PBEsol run on Ge1 Si9 Sn2 (space group Pmm2, No. 25), Al dopant on a Si site (site 4 of 9), 1 in 36 finished: ΔE_sub = 0.59 eV
SevenNet-l3i5 (machine-learned potential) run on Ag5Al2 (space group P-1), Ga substituting for Al, 1 in 8 finished: ΔE_sub = 0.18 eV